Q: What does LAK give for a bromine-for-selenium substitution (Br_Se) (next to 2 Hf and 1 Pt) in monoclinic HfPtS2Se2 (space group Pm) (1-in-8 replacement) (remark: doubtful: it includes the strain energy of another functional's geometry)?
A: The substitution energy E_sub is -0.4 eV.

Task: estimate the LDA result for hexagonal CdS(10-10) (space group P63/mmc) (9.9 Å thin film).
Answer: ionization energy 5.9 eV
When CdS (P63mc) is measured, the ionisation energy is 7.21 eV.

Task: estimate the r2SCAN result for monoclinic ordered Ge0.25Si0.75O2 (space group C2/m).
Answer: unit-cell parameter a 8.466 Å, unit-cell parameter b 5.454 Å, lattice parameter c 4.244 Å, density ρ 4.828 g/cc, mean nearest-neighbour (NN) spacing 1.774 Å and average nearest-neighbor distance around Ge (CN = 6) 1.868 Å

Task: estimate the PBEsol result for a neutral He interstitial in ZrO2 (space group Pnma) (24-atom cell).
Answer: maximum host-atom displacement 0.007 Å

Q: What does r2SCAN+rVV10 give for rhombohedral ordered YSc0.5Ga0.5N2 (space group R3m)?
A: The effective mass of electrons is 0.33 mₑ.

Q: What does PBE give for orthorhombic ordered TaAs0.5P0.5 (space group Imm2)?
A: The unit-cell parameter a is 3.380 Å, the unit-cell parameter b is 3.421 Å, the lattice parameter c is 11.60 Å, the density ρ is 11.58 g/cc, the mean nearest-neighbour (NN) spacing is 2.561 Å and the shortest interatomic distance is 2.532 Å.

Task: estimate the HSE06@PBE result for the (100) surface of SrBr2 (space group Pnma) (17.3 Å film).
Answer: ionization energy 7.6 eV

Task: estimate the HSE06 result for trigonal Rb2SnF6(11-20) (space group P-3m1) (9.3 Å thin film).
Answer: electron affinity χ 2.8 eV

Task: estimate the LDA result for a neutral tin-on-silicon antisite defect (Sn_Si) (site 3 of 3) in trigonal ordered Sn0.5Si0.5C (space group P3m1) (36-atom cell, μ_i = μ_i(pure element)) (remark: doubtful: it includes the strain energy of another functional's geometry).
Answer: formation energy E_f 1.6 eV

Task: estimate the PBEsol result for orthorhombic ordered Cd0.25Zn0.75S (space group Amm2).
Answer: density ρ 4.201 g/cc, mean nearest-neighbour (NN) spacing 2.333 Å, unit-cell parameter a 3.873 Å, unit-cell parameter b 9.292 Å, lattice parameter c 9.596 Å and average nearest-neighbor distance around S (CN = 4) 2.378 Å

Q: What does LDA give for a nanosheet of 2H-VS2 (space group P63/mmc) (1-layer slab) (remark: doubtful)?
A: The cleavage energy is 0.4 J/m^2.

Q: What does PBEsol give for trigonal TiMoC(11-20) (space group P3m1) (6.0 Å thin film)?
A: The electronic DOS in a window of about ±0.2 eV centered on the Fermi energy is 0.870 states/eV per atom.

Q: What does PBEsol give for a neutral missing silicon atom (V_Si) in alpha-cristobalite SiO2 (24-atom supercell)?
A: The total spin moment m_s of the cell is 4 μB.

Q: What does r2SCAN give for a palladium-for-copper substitution (Pd_Cu) in stannite Cu2MnSnS4 (25% Pd-doped)?
A: The electronic DOS in a window of about ±0.4 eV centered on the Fermi energy is 0.252 states/eV per atom, the DOS spin polarization near E_F is 50.15 %, the total spin moment m_s of the cell is 8.882 μB and the maximum local spin moment is 4.094 μB.

Task: estimate the r2SCAN+D3(BJ) result for a neutral missing molybdenum atom (V_Mo) in hexagonal MoNbS4 (space group P-6m2) (24-atom simulation cell, -1.2% equibiaxial strain parallel to (0001)).
Answer: electronic DOS in a window of about ±0.4 eV centered on the Fermi energy 0.671 states/eV per atom

Task: estimate the PBE result for a neutral missing germanium atom (V_Ge) in orthorhombic W3Ge2Si4 (space group Fmm2) (27-atom supercell).
Answer: avg. 1NN radial relaxation around the defect (+ outward, − inward) -0.037 Å and maximum host-atom displacement 0.202 Å

Q: What does PBEsol give for a film, in (001) orientation, of CoSi (approx. thickness 9 Å, Fe instead of the outermost Co)?
A: The electronic DOS in a window of about ±0.2 eV centered on the Fermi energy is 0.708 states/eV per atom, the DOS spin polarization near E_F is -16.27 % and the maximum local spin moment is 0.787 μB.

Q: What does PBE give for hexagonal MgIn5 (space group P-62m)?
A: The ΔH_f is 0.0 eV atom⁻¹.

Task: estimate the r2SCAN+rVV10 result for rhombohedral ordered Ga0.25Al0.75P0.75As0.25(11-20) (space group R3m) (9.7 Å thin film) (remark: doubtful: it includes the strain energy of another functional's geometry).
Answer: γ_surf 1.1 J/m^2

Q: What does PBE+D3(BJ) give for inverse perovskite Ba3PbO?
A: The ΔH_f is -1.5 eV atom⁻¹.

Task: estimate the HSE06@PBE result for a nanosheet of 2H-WTe2 (2-layer).
Answer: ionization energy 4.8 eV

Q: What does PET-MAD-S 1.6 (machine-learned potential) give for monoclinic InGaO3(100) (12.7 Å thin film)?
A: The γ_surf is 0.6 J/m^2.

Q: What does PET-OMat-S (machine-learned potential) give for a neutral missing nitrogen atom (V_N) (next to 2 Mo and 4 Ti) in monoclinic TiMoN2 (space group C2/m) (32-atom cell, μ_i = μ_i(pure element))?
A: The formation energy E_f is 2.8 eV.

Q: What does HSE06 give for rhombohedral ordered In0.75Al0.25P0.75Sb0.25 (space group R3m)?
A: The calculated gap between the highest occupied and lowest unoccupied levels is 0.195 eV.